First-principles data

* Ag5In (P4/mmm): DFT-PBEsol E_form 0.01 eV per atom
* Sn2PtSe6 (P-31m): OFR2 (remark: doubtful: it includes the strain energy of another functional's geometry) E_form -0.45 eV per atom
* Hf2TaIn (P4/mmm): DFT-HSE06 E_form -0.13 eV per atom
* SrYGa (P4/nmm): MS-B86bl (remark: doubtful: it includes the strain energy of another functional's geometry) E_form -0.34 eV per atom
* CsKRb2Mg4As4 (I4mm): r2SCAN+D3(BJ)-ATM+SOC E_form -0.85 eV per atom
* SnMoS2Se2 (P3m1): revTPSS (remark: doubtful: it includes the strain energy of another functional's geometry) E_form -0.38 eV per atom
* Mg6Cu2AuBi3 (Immm): PET-MAD-S 1.6 (machine-learned potential) E_form -0.09 eV per atom
* Ni4GaAl3 (P4/mmm): DFT (LDA) E_form -0.65 eV per atom